Calculated properties

At the r2SCAN ΔSCF on r2SCAN+rVV10 geometries level, a surface Ni atom (bonded to 3 Si, and to N of the adsorbate; level with the adsorbate-free surface's top heavy atom) beside reacted NO (split into N (on Ni and Si) and O (on Si)) on bare NiSi(010), in the setting Pnma, whose b is the shortest axis (coverage 0.89 per nm²) (remark: its lab check passed, but had no case like this; the thin slab distorts; the surface is metastable, as it has a lower form; its calibration, in a metal, may not carry over; other products may be lower) shows a Ni 2p3/2 core-electron binding energy (CEBE) from EF on a scale anchored to one measured line of 852.61 eV. At the PBEsol ΔSCF on r2SCAN+rVV10 geometries level, a surface Ni atom (bonded to 6 Al and 4 Ni, and to Cl of the adsorbate; 0.2 Å below the adsorbate-free surface's top heavy atom; one of 2 alike) beside reacted GeCl4 (split into Cl3Ge (on Al and Ni) and Cl (on Al and Ni)) on bare NiAl (110) substrate (adsorbed at an areal density of 1.08/nm²) (remark: its lab check passed, but had no case like this; other products may be lower) shows a Ni 2p3/2 core-electron binding energy (CEBE) from EF on a scale anchored to one measured line of 852.46 eV and a Ni 2p3/2 relative binding energy (substrate line set to zero) of -0.41 eV.